Calculations on the Ca-Pt-Ga compound CaPtGa (Pnma, orthorhombic) (relaxed using the r2SCAN functional, b the shortest axis and c the longest) with r2SCAN+SOC + Boltzmann transport with a constant mean free path (remark: not checked against measurements) yield a transverse orbital magnetoresistance Δρ/ρ at Bλ = 100 T nm (averaged over three axes) of 3.3 %, a transverse orbital magnetoresistance Δρ/ρ at Bλ = 1000 T nm (averaged over three axes) of 74 %, an orbital Δρ∥/ρ0 averaged over three axes at Bℓ = 100 T·nm of 1.2 % and an orbital Δρ∥/ρ0 averaged over three axes at Bℓ = 1000 T·nm of 26 %.
With r2SCAN ΔSCF on r2SCAN+rVV10 geometries, we obtain for a surface Al atom (bonded to 9 Al, and to O of the adsorbate; level with the adsorbate-free surface's top heavy atom; one of 4 alike) beside reacted O2 (split into 2 × O (on Al)) on pristine aluminum (111) substrate (areal coverage of 0.91 per square nanometer) (remark: its lab check passed, but had no case like this; other products may be lower) an Al 2p3/2 BE (vs. EF, one-point calibration to experiment) of 73.06 eV, a binding energy offset of the aluminum 2p3/2 photoemission peak from the substrate's own peak of 0.41 eV, an initial-state component of the Al 2p3/2 binding energy shift with respect to the substrate line of 0.31 eV and an Al 2p3/2 XPS shift due to final-state effects, measured from the substrate's own peak of 0.10 eV.